compound; symmetry; functional; result
Rb3CeF6; Fm-3m; r2SCAN+U; "density-of-states mass of conduction electrons 0.46 m_e; N_c at 300 K 7.9e+18 cm^-3; splitting between the lowest CB and the next like-spin CB 0.99 eV; energy of the opposite-spin conduction band minimum above the CBM 0.02 eV; effective hole mass for density of states calculations 29 m_e; valence-band effective DOS at 300 K 4e+21 cm^-3"
C11H16N2O3; P-1; r2SCAN+rVV10 shifted to the HSE06 gap; "threshold energy for direct absorption of 1 per micrometer 5.18 eV; calculated onset energy in excess of the band gap E_g 0.33 eV; threshold energy for direct absorption of 10 per micrometer 5.77 eV; absorption coefficient at 589 nm from direct transitions 0.00 per μm; ideal solar cell efficiency for a 0.5 μm thick absorber with direct absorption only 0.0 %"
Mo3 Sc1; Immm; r²SCAN; "principal component of the electric field gradient at the scandium site 1.34 ×10²¹ V/m²; EFG asymmetry (Sc) 0.74; magnitude of C_Q(Sc) 7.14 MHz; highest zero-field quadrupole resonance frequency of the Sc nuclei 1.44 MHz"
Au1 Pt1 Te3; P21/m; r2SCAN+rVV10; "d_NN(Pt–Te) 2.65 Å; d_NN(Au–Te) 2.66 Å"